First-principles data

Task: estimate the DFT (r2SCAN) result for Y substituting for Cr in A15 Cr3Rh (Pm-3n) (1 in 24) (remark: doubtful).
Answer: lattice parameter a 4.827 Å, doped-site bond distance d_avg, averaged over the 14 nearest neighbours 2.928 Å and relative change in mean atomic volume 16.02 %